Computed values

crystal, symmetry, system, method, remark, result
GaInS3, Cc, -, HSE03, -, median ħω of optical transitions 6.689 eV
LuS6ScY2, C2/m, -, HSE06, -, median ħω of optical transitions 6.216 eV
Ag2Cu2Te4Ti, C2, -, r2SCAN, -, median ħω of optical transitions 2.827 eV; ΔE_mix vs. I-42m Cu4TiTe4 and I-42m Ag4TiTe4 1.244 meV per atom
CdF8H4Sr, F222, -, TPSSh, -, median ħω of optical transitions 16.96 eV
In6O12Te, R-3, "sulfur at the oxygen position (2-fold site), S doping level: 8.33%", r2SCAN, -, median ħω of optical transitions 7.983 eV
Sr3Nb2O8, R-3m, -, DD-RSH-CAM, -, median ħω of optical transitions 11.46 eV
Al2NbO8Ta, P2, -, HSE06, -, median ħω of optical transitions 10.26 eV
Ge8S5Se2Te, Cm, -, evGW@r2SCAN, doubtful, median ħω of optical transitions 1.911 eV
Mo3S4Se4W, Pm, -, rev-vdW-DF2, -, median ħω of optical transitions 3.728 eV; ΔE_mix vs. Pnnm WSSe and Pnnm MoSSe -0.989 meV per atom
ordered OsSi0.5Ge0.5, P21, -, G0W0+BSE, -, median ħω of optical transitions 3.216 eV
C3Ca3Se, P-6m2, -, rSCAN, -, median ħω of optical transitions 5.650 eV
sinoite (N2OSi2), -, -, HSE06+BSE, -, median ħω of optical transitions 9.899 eV
Pb2Sn2SeTe2S, Pm, -, sX-LDA, -, median ħω of optical transitions 1.858 eV
As2S3Sb4Se6, P-1, -, HSE06+D3(BJ), -, median ħω of optical transitions 2.826 eV
ZnCd3Se4, Amm2, -, HSE06, -, median ħω of optical transitions 6.133 eV; ΔE_mix vs. P42/mnm ZnSe and P42/mnm CdSe 12.64 meV per atom
Ag2S8TiY2Zr, C2/m, -, MS0, -, median ħω of optical transitions 4.046 eV
SnPb5S3Te3, Cm, -, M11, -, median ħω of optical transitions 7.746 eV
OSe8Te3, C2, -, HSE06, -, median ħω of optical transitions 2.826 eV
rock-salt KBr, Fm-3m, -, r2SCAN, -, median ħω of optical transitions 9.862 eV
H12PbSnSr2, R-3, -, r2SCAN-L, -, median ħω of optical transitions 5.317 eV; ΔE_mix vs. R-3 SrPbH6 and R-3 SrSnH6 1.225 meV per atom
AsNOSi2, P21, -, TM, -, median ħω of optical transitions 5.694 eV
ordered Ga0.4Al0.6P, Cm, -, PBEsol, -, median ħω of optical transitions 4.534 eV
Ba4S12SnTe3, Pm, -, HSE06, doubtful: the result may have an error that comes from the set-up or the analysis, median ħω of optical transitions 4.608 eV
YLuO3, Pnma, -, PBEsol, -, median ħω of optical transitions 8.310 eV
S2SiSnTe2, P21, -, LAK, -, median ħω of optical transitions 5.167 eV
Cl8Cs3I4KTe2, P-4m2, -, RS-DDH, -, median ħω of optical transitions 7.291 eV
O3SnSr, Imma, "barium at the strontium position, Ba doping level: 12.5%", SG4, -, median ħω of optical transitions 8.245 eV
delafossite CuLaO2, R-3m, -, PBEsol, -, median ħω of optical transitions 6.155 eV
Cu2F6Ti, P-31m, -, r2SCAN, -, median ħω of optical transitions 1.222 eV
Li2S4SiZn, C2, -, PBEsol, -, median ħω of optical transitions 6.620 eV
T-O4TaY, I41/a, -, HSE06, -, median ħω of optical transitions 10.77 eV
KAlSe2, C2/c, -, MVS, -, median ħω of optical transitions 7.528 eV